DFT results

compound	space group	system	method	remark	result
ordered Ca2NCl0.5I0.5	R-3m	substitutional carbon on the nitrogen site, 1 in 8	GGA-PBEsol	-	theoretical largest energy gap near the Fermi level 1.349 eV; theoretical energy gap between occupied and unoccupied states 0.000 eV
ordered Hf0.5Ti1.5CN	R3m	(11-20) surface, 7.7 Å film	r²SCAN	-	surface energy σ 3.27 J/m^2
Ca4Ag2Ga	R-3m	-	MACE-MPA-0 (machine-learned potential)	-	formation energy from the elements -0.30 eV atom⁻¹
AgCu2Sn4	R-3m	(10-11) surface, 7.4 Å film	SOGGA	doubtful: it includes the strain energy of another functional's geometry	surface energy σ 0.74 J/m^2